Ti substituting for Al at the Σ11 (113)[1-10] symmetric tilt grain boundary in L12 Al3Sc, 1.81 solute atoms per nm² by DFT-PBEsol (remark: the functionals differ on the solute's moment) → moment on the Ti solute atom 0.77 Bohr magnetons